Formula  Symmetry  Functional  Mean atomic volume [Å3/atom]
CaRhPt2B  P4/mmm  r2SCAN meta-GGA  15.1
EuMgRuH6  F-43m  r2SCAN meta-GGA  9.8